Simulation summary

DFT-r2SCAN gives Sc on Ga's site next to interstitial N in wurtzite GaN (P63mc) (charge +1, Cs symmetry, local vibrational mode: the highest of 2, mainly a stretch of N-N) a Δω<sub>harm</sub> (¹⁴N → ¹⁵N at the defect N) of -26.8 cm⁻¹ and a ¹⁴N → ¹⁵N isotope shift of the harmonic frequency for an N atom 1.26 Å from the defect N atom of -24.6 cm⁻¹.
DFT-r2SCAN gives a boron atom occupying an aluminum lattice site complexed with a calcium atom occupying an aluminum lattice site in AlN (aluminum nitride) (charge +1, C1 symmetry, local vibrational mode: the highest of 2, mainly a stretch of N-B) a ¹¹B→¹⁰B isotope shift of the harmonic frequency for the defect's B atom of 33.5 cm⁻¹ and a change in harmonic vibrational frequency upon ¹⁵N labeling of one ¹⁴N located 1.45 Å from the B of the defect of -13.0 cm⁻¹.